Calculated properties

At the WC level, the (100) surface of LiCoPO4 [I-4] (4.8 Å film) shows a largest atomic spin magnetic moment of 2.551 μ_B.